Simulation summary

We ran r²SCAN on Mg$_5$CdSe$_6$ [C2/m, no. 12] (remark: doubtful: a label or description may not fit the structure that was computed) and found that its E$_{mix}$ (ref. CdSe and MgSe, both P3121) is 12.56 meV/atom.
When MgCd$_2$Se$_3$ [C2, no. 5] is calculated with HSE (remark: doubtful: a label or description may not fit the structure that was computed), the E$_{mix}$ (ref. CdSe and MgSe, both P3121) is 34.42 meV/atom.